DFT-PBEsol gives ordered PbHgS1.75Se0.25 (Cm, #8) a theoretical density of 6.959 g cm⁻³, a mean nearest-neighbor separation of 2.622 Å, a lattice parameter a of 16.74 Å, a unit-cell edge length b of 8.787 Å, a c of 6.276 Å and a lattice parameter β (conventional cell) of 90.19 degrees. PET-OMat-S (machine-learned potential) predicts that Ge3Si3P8 (P-6) has an enthalpy of formation of 0.16 eV atom⁻¹.